Simulation summary

- Rb₂Ta₁₅O₃₂ [R3̄, No. 148]: DFT-r2SCAN E_form -2.92 eV per atom
- CsNiFeF₆ [Imma, No. 74]: r2SCAN+U E_form -2.69 eV per atom
- Y₆TeO₁₂ [R3̄, No. 148]: DFT-r2SCAN E_form -3.40 eV per atom
- CaCdZn₂Se₄ [I4̄2m, No. 121]: r2SCAN+rVV10 E_form -1.04 eV per atom
- Zr₄InC₃ [P6₃/mmc, No. 194]: DFT-r2SCAN E_form -0.94 eV per atom
- Ba₂CdAs₂ [Cmc2₁, No. 36]: DFT-r2SCAN E_form -1.16 eV per atom
- TiTa₃ [Amm2, No. 38]: DFT-r2SCAN E_form 0.04 eV per atom
- InBi [F4̄3m, No. 216]: DFT-PBEsol E_form 0.05 eV per atom
- Nb₂O₃ [C2/c, No. 15]: r2SCANh E_form -2.56 eV per atom
- Ba2HfO4 [I4/mmm]: r2SCAN+rVV10 E_form -3.49 eV per atom
- Ca₂Pd₂In [C2/c, No. 15]: DFT-r2SCAN E_form -0.77 eV per atom
- Bi₂O₂Te [I4/mmm, No. 139]: r2SCAN+rVV10 E_form -1.02 eV per atom